Calculated properties

According to SevenNet-l3i5 (machine-learned potential), Cu₂Ag₄GaSi (R3̄m) has a formation energy of 0.11 eV per atom.
According to vdW-DF-cx, RuFe₄ (Fmmm) (remark: doubtful: it includes the strain energy of another functional's geometry) has a formation energy of 0.13 eV per atom.